First-principles data

## NaAgS (P4/nmm)
PBEsol+D3(BJ) results
E_form: -0.7 eV atom⁻¹

## Ag2ThAu2Se4 (C2/m)
DFT-r2SCAN results
E_form: -0.6 eV atom⁻¹

## cubic TiMnCoSn intermetallic (F-43m)
mBEEF results
E_form: -0.3 eV atom⁻¹

## trigonal scandium gallium copper oxide (ScGaCu2O4) (P-3m1), superlattice period 1 + 1
DFT-r2SCAN results
E_form: -2.0 eV atom⁻¹

## cubic nickel gallium arsenide (NiGaAs) (F-43m)
r2SCAN+rVV10 results
E_form: -0.3 eV atom⁻¹

## BaMgSn (P4/nmm)
DFT-r2SCAN results
E_form: -0.7 eV atom⁻¹

## monoclinic ordered TaAs0.25P0.75 (Cm)
DFT-HSE06 results
E_form: -1.0 eV atom⁻¹

## Ta3Fe3Ni3Al2Ga (Imm2)
optB86b-vdW results
remark: doubtful: it includes the strain energy of another functional's geometry
E_form: -0.4 eV atom⁻¹

## hexagonal TaVCN (P63mc)
DFT-PBEsol results
E_form: -0.9 eV atom⁻¹

## Ir2CdAl (P4/mmm)
DFT-HSE06 results
E_form: -0.5 eV atom⁻¹

## cubic cobalt silicide (Co3Si) (Fm-3m)
RPA@PBEsol results
remark: doubtful: it includes the strain energy of another functional's geometry
E_form: -0.2 eV atom⁻¹

## Hf2Zr2CN3 (Pmm2)
rVV10 results
remark: doubtful: it includes the strain energy of another functional's geometry
E_form: -1.6 eV atom⁻¹

## cubic cesium thallium gallium chloride (Cs2TlGaCl6) (Fm-3m)
DFT-r2SCAN results
E_form: -1.7 eV atom⁻¹

## rhombohedral Cd2Zn4S5Se (R3m)
vdW-DF-cx results
E_form: -0.8 eV atom⁻¹

## hexagonal rubidium yttrium silver sulfide (RbY2AgS4) (P-6m2)
PBEsol+SOC results
E_form: -1.6 eV atom⁻¹

## monoclinic TaWGe2Si2 (C2/m)
DFT (LDA) results
E_form: -0.3 eV atom⁻¹

## K2AlH5 (P4/mmm)
RPA@r2SCAN results
E_form: -0.3 eV atom⁻¹

## W2Mo2Ge3Si5 (P4mm)
vdW-DF3-opt1 results
E_form: -0.3 eV atom⁻¹

## InGa3Al4Sb8 (R3m)
MACE-MPA-0 (machine-learned potential) results
E_form: -0.2 eV atom⁻¹

## hexagonal Al3As2Sb (P63mc)
LAK results
remark: doubtful: it includes the strain energy of another functional's geometry
E_form: -0.4 eV atom⁻¹

## MgPdCuGa (F-43m)
RPA@r2SCAN results
E_form: -0.4 eV atom⁻¹

## orthorhombic SiCN2 (Pmn21)
DFT-r2SCAN results
E_form: -0.1 eV atom⁻¹

## cubic LaPdIn2 intermetallic (Fm-3m)
DFT-r2SCAN results
E_form: -0.5 eV atom⁻¹

## monoclinic ordered BaLuAgSe0.5S2.5 (Cm)
DFT-r2SCAN results
E_form: -1.8 eV atom⁻¹